Computed values

* OH on CsCl-type RuSi(110) terminated by both Ru and Si: r2SCAN+rVV10//rev-vdW-DF2 (remark: the same calculation in rev-vdW-DF2 missed its lab check) ΔEf [H2O(g)/H2(g) reference] -0.41 eV
* Si(111)-Cl surface, reaction H(g) + Cl* → HCl(g) (abstraction by a radical) at a surface Si atom, 1.15 nm² cell: transition-state theory on HSE06-D3(BJ)//r2SCAN+rVV10 with a ωB97M-V cluster correction (remark: r2SCAN+rVV10 missed its lab check on barriers) log₁₀ of the rate of crossing the barrier from the gas, per free site, in s⁻¹, at p = 1 Torr and T = 400 °C 2.1, log₁₀ of the rate of crossing the barrier from the gas, per free site, in s⁻¹, at p = 1 Torr and T = 600 °C 3.1, log₁₀ of the rate of crossing the barrier from the gas, per free site, in s⁻¹, at p = 1 Torr and T = 800 °C 3.7, log₁₀ of the rate of crossing the barrier from the gas, per free site, in s⁻¹, at p = 1 Torr and T = 1000 °C 4.1